DFT results

[DFT-HSE06] Nb8Ni (I4/mmm), (110) face, 6.8 Å thick film: density of states within about 0.2 eV of the Fermi energy = 0.881 states/eV per atom